First-principles data

Within r2SCAN, an In atom (bonded to 5 O; to 6 O without the defect; 2.43 Å from the defect) at an O vacancy (charge +2; the missing O was bonded to 2 In and 2 Zn; nearest metals Zn at 2.2 Å, In at 2.4 Å, In at 2.4 Å, Ga at 3.0 Å and Zn at 3.5 Å) in InGaZnO4 (amorphous) (remark: such values missed their lab check, which had only other elements; a learned potential made the glass; includes a lasting rearrangement of the glass) is found to have an indium-115 quadrupolar coupling C_Q of 161 MHz and a quadrupolar asymmetry of 0.17.